Calculated properties

[r2SCAN+U] NaV3O8 [#11]: bulk modulus B = 55 GPa
[r2SCAN] Ba2NF [R-3m]: bulk modulus B = 52 GPa
[r2SCAN] NaAgIn2Se4 [I-4]: bulk modulus B = 40 GPa
[r2SCAN] Sr4Ta2O9 [P-3c1]: bulk modulus B = 107 GPa